| Formula | Case | Theory | Remark | O K-edge absorption onset at a cross section of 0.25 Mb [eV] | Center of gravity of the O K-edge absorption from 528 to 548 eV [eV] | O K-edge XAS peak position (1st of 3 peaks) [eV] | O K-edge absorption peak energy (2nd of 3 peaks) [eV] | O K-edge absorption peak energy (3rd of 3 peaks) [eV] |
|---|---|---|---|---|---|---|---|---|
| amorphous In-Ga-O with In:Ga = 1:2 | O atom (neighbours Ga at 1.76 Å (which has 4 O), Ga at 1.77 Å (4 O)), defect-free quenched configuration #7, spectral broadening 1 eV, measured ZnO peak used as the energy calibration standard | r²SCAN with a full core hole | such values missed their lab check; a learned potential made the glass | 531.81 | 538.55 | 535.4 | 541.3 | 544.1 |